Within vdW-DF-cx, AsGa<sub>2</sub>InN<sub>2</sub> in P3m1 (under an applied pressure of 15 GPa) is found to have an electronic DOS in a window of about ±0.2 eV centered on the Fermi energy of 0.089 states/eV per atom. As<sub>2</sub>PY in Pm was studied in WC, where its electronic DOS in a window of about ±0.2 eV centered on the Fermi energy equals 0.080 states/eV per atom. Within LDA (VWN), Cu3Zn in I4/mmm is found to have an electronic DOS in a window of about ±0.2 eV centered on the Fermi energy of 0.287 states/eV per atom and a Fermi-surface average of v<sub>F</sub> of 11.43 10⁵ m/s. Co<sub>2</sub>Ta<sub>3</sub>W in Fmm2 (biaxial ε<sub>∥</sub> = +1.5%, (001) plane) was studied in optB86b-vdW, where its electronic DOS in a window of about ±0.2 eV centered on the Fermi energy equals 0.853 states/eV per atom, its strain energy equals 6.670 meV atom⁻¹ and its mean in-plane stress (negative in compression) equals 4.842 GPa. CuP<sub>3</sub>Pb<sub>2</sub> in Imm2 was studied in HSE06, where its electronic DOS in a window of about ±0.2 eV centered on the Fermi energy equals 0.077 states/eV per atom. Cu<sub>3</sub>Mg<sub>2</sub>S<sub>4</sub>Te in R3m was studied in LDA, where its electronic DOS in a window of about ±0.2 eV centered on the Fermi energy equals 0.653 states/eV per atom. Se<sub>4</sub>TiZr in P2/m (biaxial ε<sub>∥</sub> = -1.5%, (100) plane) was studied in rVV10, where its electronic DOS in a window of about ±0.2 eV centered on the Fermi energy equals 0.227 states/eV per atom, its strain energy equals 4.072 meV atom⁻¹ and its mean in-plane stress (negative in compression) equals -1.830 GPa. MoPdTa<sub>2</sub> in Fm-3m (in the Hf<sub>2</sub>MoPd lattice) was studied in OFR2, where its electronic DOS in a window of about ±0.2 eV centered on the Fermi energy equals 1.081 states/eV per atom and its Fermi-surface average of v<sub>F</sub> equals 3.339 10⁵ m/s. Within LDA, VGa3 in I4/mmm is found to have an electronic DOS in a window of about ±0.2 eV centered on the Fermi energy of 0.266 states/eV per atom and a Fermi-surface average of v<sub>F</sub> of 2.224 10⁵ m/s. Within r²SCAN-L, Cu<sub>2</sub>Mo in Fd-3m (in the MoNi<sub>2</sub> lattice) is found to have an electronic DOS in a window of about ±0.2 eV centered on the Fermi energy of 0.813 states/eV per atom. Within PBEsol, GePSr in P4/nmm is found to have an electronic DOS in a window of about ±0.2 eV centered on the Fermi energy of 0.295 states/eV per atom. AgCrNi<sub>2</sub> in P4/mmm was studied in N12, where its electronic DOS in a window of about ±0.2 eV centered on the Fermi energy equals 0.934 states/eV per atom and its Fermi-surface average of v<sub>F</sub> equals 3.177 10⁵ m/s. Zr3In in P63/mmc was studied in mBEEF, where its electronic DOS in a window of about ±0.2 eV centered on the Fermi energy equals 0.929 states/eV per atom. Within r2SCAN, AuCu<sub>4</sub>Hf in F-43m is found to have an electronic DOS in a window of about ±0.2 eV centered on the Fermi energy of 0.492 states/eV per atom, a direction-averaged Drude plasma frequency of 4.523 eV and a direction-averaged ρλ of 10.89 10⁻¹⁶ Ω m². Within r2SCAN, Ga<sub>2</sub>Pt<sub>3</sub>Sr in P6/mmm is found to have an electronic DOS in a window of about ±0.2 eV centered on the Fermi energy of 0.244 states/eV per atom, a direction-averaged Drude plasma frequency of 5.765 eV, a basal-plane Drude plasma energy ħω_p of 3.240 eV, an intraband plasma energy for polarisation parallel to the c axis of 8.872 eV, a direction-averaged ρλ of 15.77 10⁻¹⁶ Ω m² and an ab-plane ρ × λ of 37.94 10⁻¹⁶ Ω m². CoCu<sub>2</sub>InPd in P3m1 was studied in SCAN (remark: not the ground state), where its electronic DOS in a window of about ±0.2 eV centered on the Fermi energy equals 0.468 states/eV per atom, its spin polarisation near the Fermi level equals -24.14 % and its maximum spin magnetic moment on a single atom equals 1.905 μB. Within optB88-vdW, NaO<sub>3</sub> in P2<sub>1</sub> is found to have an electronic DOS in a window of about ±0.2 eV centered on the Fermi energy of 1.164 states/eV per atom. Within r2SCAN, AlRu<sub>3</sub>Ti<sub>4</sub> in Pmmm is found to have an electronic DOS in a window of about ±0.2 eV centered on the Fermi energy of 0.431 states/eV per atom. TaB in Cmcm was studied in r²SCAN-L, where its electronic DOS in a window of about ±0.2 eV centered on the Fermi energy equals 0.213 states/eV per atom and its Fermi-surface average of v<sub>F</sub> equals 6.383 10⁵ m/s. Within r2SCAN, MoSiW<sub>2</sub> in P4<sub>2</sub>/mmc (in the V<sub>2</sub>MoSi lattice) is found to have an electronic DOS in a window of about ±0.2 eV centered on the Fermi energy of 0.385 states/eV per atom. Within PBEsol, Ba2ZnIn3 in Cm (on the lattice of Ba2MgIn3) is found to have an electronic DOS in a window of about ±0.2 eV centered on the Fermi energy of 0.543 states/eV per atom, a direction-averaged Drude plasma frequency of 2.674 eV and a direction-averaged ρλ of 30.64 10⁻¹⁶ Ω m². Within vdW-DF2, BaHf<sub>2</sub>LaO<sub>5</sub> in P4/mmm is found to have an electronic DOS in a window of about ±0.2 eV centered on the Fermi energy of 0.190 states/eV per atom. AuHfMoZr in F-43m was studied in r²SCAN+rVV10, where its electronic DOS in a window of about ±0.2 eV centered on the Fermi energy equals 0.761 states/eV per atom and its Fermi-surface average of v<sub>F</sub> equals 4.210 10⁵ m/s. Within PBEsol, BaCd<sub>2</sub> in Fd-3m (in the BaIn<sub>2</sub> lattice) is found to have an electronic DOS in a window of about ±0.2 eV centered on the Fermi energy of 0.983 states/eV per atom, a direction-averaged Drude plasma frequency of 4.054 eV and a direction-averaged ρλ of 12.96 10⁻¹⁶ Ω m².